First-principles data

compound; case; functional; remark; result
gaseous BF2(NH2); name: aminodifluoroborane; CCSD(T)//ωB97X-D3(BJ); -; vertical ionization energy 11.56 eV
gaseous LaOF; name: fluorooxolanthanum; r2SCAN-D4//ωB97X-D3(BJ); not checked against measurements; "vertical ionization energy 8.78 eV; adiabatic ionization energy 8.47 eV; electron affinity at the fixed neutral geometry 0.81 eV"
gaseous Ta(tBu)Cl4; name: (tert-butyl)tetrachlorotantalum; B2GP-PLYP-D3(BJ)//ωB97X-D3(BJ); not checked against measurements; "vertical ionization energy 9.95 eV; adiabatic ionization energy 8.14 eV; electron affinity at the fixed neutral geometry 1.79 eV; adiabatic electron affinity 2.08 eV; anion vertical electron detachment energy (VEDE) 2.32 eV"
gaseous OsOCl3; name: trichlorooxoosmium; r2SCAN-D4//ωB97X-D3(BJ); not checked against measurements; "vertical ionization energy 9.07 eV; adiabatic ionization energy 8.88 eV; electron affinity at the fixed neutral geometry 2.61 eV; adiabatic electron affinity 2.90 eV; anion vertical electron detachment energy (VEDE) 3.00 eV"